Computed values

[MACE-MPA-0 (machine-learned potential)] Ru2PtNiAl4 in P4mm, (110)-oriented surface, film thickness 10.6 Å: E_surf = 1.76 J/m^2
[DFT-PBEsol] PtGe2 in Pnnm, (110)-oriented surface, film thickness 16.9 Å: E_surf = 1.02 J/m^2